Calculated properties

spinel Co3O4 by r2SCAN+U (remark: with HSE06's ε∞) => highest phonon at Γ with LO-TO splitting 729 cm⁻¹
ZrSnS3 (zirconium tin sulfide) (Pnma, #62) by HSE06+D3 => highest phonon at Γ with LO-TO splitting 359 cm⁻¹
rock-salt CaO (Fm-3m) by PBE+D3 => highest phonon at Γ with LO-TO splitting 554 cm⁻¹, LO phonon at Γ 554 cm⁻¹; vs lab value: zone-centre LO phonon 585 cm⁻¹
MgO (magnesium oxide) by r2SCAN => highest phonon at Γ with LO-TO splitting 723 cm⁻¹, LO phonon at Γ 723 cm⁻¹; vs lab value: zone-centre LO phonon 730 cm⁻¹ (NaCl type, infrared reflectivity oscillator fit)
pyrophanite (TiMnO3) by HSEsol => highest phonon at Γ with LO-TO splitting 776 cm⁻¹
cubic diamond (C) by PBE0 => highest phonon at Γ with LO-TO splitting 1375 cm⁻¹; vs lab value: zone-centre LO phonon 1332 cm⁻¹ (diamond)
zinc-blende CuI by PBEsol => highest phonon at Γ with LO-TO splitting 156 cm⁻¹, LO phonon at Γ 156 cm⁻¹; vs lab value: zone-centre LO phonon 18.7 meV (zincblende, 4 K)
Al2ZnO4 spinel by r2SCAN+D4 => highest phonon at Γ with LO-TO splitting 837 cm⁻¹